DFT results

1. a-InGaZnO$_{4}$ (cooling rate 3 K/ps), 12 O atoms (those within 4 Å of the defect) at an O vacancy (charge 0; the missing O was bonded to 2 In and 1 Ga; nearest metals Ga at 1.6 Å, In at 1.8 Å, In at 2.4 Å, Ga at 3.3 Å and Zn at 3.4 Å): r2SCAN (remark: not checked against measurements; a learned potential made the glass) average initial-state O 1s core-level binding energy shift relative to the same atoms in the defect-free structure -0.07 eV